MACE-MPA-0+D3(BJ) (machine-learned potential) run on hexagonal K₂Hg₂BiSb in P-6m2, No. 187 (remark: doubtful: it relaxed to a cell whose proportions differ from the given one's by over 8%) finished: formation energy per atom = -0.31 eV/atom
GGA-PBEsol run on KCuO in I4/mmm finished: formation energy per atom = -1.00 eV/atom